Computed values

single Ni-for-Si substitution in the surface plane of TiSi(210) with mixed Si/Ti termination, lattice constants b < c < a | BEEF-vdW on rescaled rev-vdW-DF2 geometries (remark: the same calculation in rev-vdW-DF2 missed its lab check on pure metals) | substitution energy (Ni taken from ferromagnetic solid Ni, Si returned to solid Si): 1.68 eV | segregation energy (from the like site 5.0 Å deep, negative if this site is favored): 0.77 eV